Task: estimate the r2SCAN with HSE06 band edges result for H_i in cubic CdZn3Se4 (P-43m).
Answer: ε(-/+) − E_v 1.62 eV and E_c − ε(-/+) 0.48 eV